overlayer of NH on Si-terminated NiSi₂(111), in-plane cell area 1.15 nm² by rev-vdW-DF2 (remark: the surface itself rearranges) => surface work function at 12.2 adsorbates/nm² 4.32 eV, q_Bader per adsorbate (average, 12.2 nm⁻²) -1.38 e
Al(111) slab, initially bare, with I surface coverage of 3.6 atoms per square nanometre, surface area of 0.83 nm² per cell by rev-vdW-DF2//r²SCAN+rVV10 (remark: r2SCAN+rVV10 missed its lab check on level shifts) => Φ 4.76 eV, modification-induced work function change, ΔΦ 0.52 eV
cubic Ag (Fm-3m, no. 225), free-standing wire, 0.56 nm across and running along [111],, 10 atoms per unit cell by RPBE on rescaled r²SCAN geometries (remark: this method missed its lab check on elements' work functions; partly reconstructed from the ideal cut; may not be converged in k-points) => work function Φ 4.04 eV
an adlayer of dmbd on Ru(0001), 1.59 nm² cell, dmbd: 2,3-dimethylbutadiene by rev-vdW-DF2 => surface work function at 0.6 adsorbates/nm² 4.52 eV, q_Bader per adsorbate (average, 0.6 nm⁻²) -0.37 e, surface work function at 1.3 adsorbates/nm² 4.05 eV, q_Bader per adsorbate (average, 1.3 nm⁻²) -0.50 e, surface work function at 1.9 adsorbates/nm² 3.64 eV, q_Bader per adsorbate (average, 1.9 nm⁻²) -0.53 e
Ir(111) slab, initially bare, with H surface coverage of 15.7 atoms per square nanometre, surface area of 0.76 nm² per cell by r²SCAN+rVV10 (remark: this method missed its lab check on level shifts) => Φ 5.05 eV, modification-induced work function change, ΔΦ -0.60 eV
(CH₃)₃CN overlayer on tetragonal WSi₂(112) with Si termination, in-plane cell area 1.24 nm² by rev-vdW-DF2 => surface work function at 0.8 adsorbates/nm² 4.10 eV, q_Bader per adsorbate (average, 0.8 nm⁻²) -1.43 e, surface work function at 1.6 adsorbates/nm² 3.71 eV, q_Bader per adsorbate (average, 1.6 nm⁻²) -1.44 e, surface work function at 2.4 adsorbates/nm² 3.39 eV, q_Bader per adsorbate (average, 2.4 nm⁻²) -1.45 e
adlayer of tmeda on Co(0001), 1.33 nm² cell, tmeda: tetramethylethylenediamine by rev-vdW-DF2 => surface work function at 3.0 adsorbates/nm² 2.82 eV, q_Bader per adsorbate (average, 3.0 nm⁻²) -0.02 e
layer of N(CH₃)₂ adsorbed on the silicon-terminated (210) face of HfSi (indexed with b < c < a), in-plane cell area 1.07 nm² by rev-vdW-DF2 => surface work function at 3.7 adsorbates/nm² 3.92 eV, q_Bader per adsorbate (average, 3.7 nm⁻²) -0.52 e, surface work function at 4.7 adsorbates/nm² 3.40 eV, q_Bader per adsorbate (average, 4.7 nm⁻²) -0.64 e, surface work function at 5.6 adsorbates/nm² 3.12 eV, q_Bader per adsorbate (average, 5.6 nm⁻²) -0.68 e
Al3Sc (Pm-3m), free-standing 0.72 nm thick (110) film, 5 atomic layers, both faces Al-terminated, with 4.2 N atoms/nm² adsorbed in an ordered layer on the top face by r²SCAN (remark: this method missed its lab check on elements' work functions) => average work function of the top and bottom surfaces 4.25 eV
cubic Ta (Im-3m, no. 229), unsupported (110) film with a thickness of 1.17 nm, made, 5-atomic-layer-thick film by r²SCAN (remark: this method missed its lab check on elements' work functions) => work function Φ 4.84 eV
an adlayer of SiH on Si-terminated tetragonal MoSi2(112), 1.24 nm² cell by rev-vdW-DF2 (remark: the surface itself rearranges) => surface work function at 13.7 adsorbates/nm² 4.43 eV, q_Bader per adsorbate (average, 13.7 nm⁻²) -0.02 e
NH/W(110), in-plane cell area 1.14 nm² by rev-vdW-DF2 => surface work function at 12.3 adsorbates/nm² 2.55 eV, q_Bader per adsorbate (average, 12.3 nm⁻²) -0.94 e, surface work function at 14.1 adsorbates/nm² 2.33 eV, q_Bader per adsorbate (average, 14.1 nm⁻²) -0.93 e